formula; symmetry; case; functional; remark; result
RuSi; Pm-3m; Cl migration by the interstitial mechanism; r2SCAN+rVV10 on rescaled r2SCAN geometries; "not checked against measurements; the small cell strains the interstitial, raising its energy; the small cell strains the saddle, raising its energy"; "migration barrier for diffusion in three dimensions (without zero-point energy) 0.78 eV; migration barrier for diffusion in three dimensions (with zero-point energy from r2SCAN) 0.78 eV"
TiN (titanium nitride); Fm-3m, No. 225; argon hopping between interstitial positions, at the energy minimum Ar displaces one N atom and sits on its lattice site; r²SCAN; "not checked against measurements; the small cell strains the interstitial, raising its energy; the small cell strains the saddle, raising its energy"; "migration barrier for diffusion in three dimensions (without zero-point energy) 1.55 eV; migration barrier for diffusion in three dimensions (with zero-point energy) 1.55 eV"
W (tungsten); Im-3m, No. 229; carbon hopping between interstitial positions; RPBE on rescaled r2SCAN geometries; the same calculation in r2SCAN missed its lab check on diffusivities; "migration barrier for diffusion in three dimensions (without zero-point energy) 1.47 eV; migration barrier for diffusion in three dimensions (with zero-point energy from r2SCAN) 1.43 eV"
NbC (niobium carbide); Fm-3m, No. 225; hydrogen hopping between interstitial positions; RPBE on rescaled r2SCAN geometries; "not checked against measurements; the barrier differs much at the rougher settings that chose the path"; "migration barrier for diffusion in three dimensions (without zero-point energy) 0.45 eV; migration barrier for diffusion in three dimensions (with zero-point energy from r2SCAN) 0.31 eV"
Pt (platinum); Fm-3m, No. 225; fluorine hopping between interstitial positions; r²SCAN; "not checked against measurements; run without spin, though r2SCAN would give the crystal moments"; "migration barrier for diffusion in three dimensions (without zero-point energy) 0.70 eV; migration barrier for diffusion in three dimensions (with zero-point energy) 0.69 eV"
TiSi2 (titanium disilicide); Cmcm, No. 63; oxygen hopping between interstitial positions; PBEsol on rescaled r2SCAN geometries; "not checked against measurements; reaching this path from the most stable site may cost more"; "migration barrier for diffusion in three dimensions (without zero-point energy) 1.03 eV; migration barrier for diffusion in three dimensions (with zero-point energy from r2SCAN) 1.02 eV"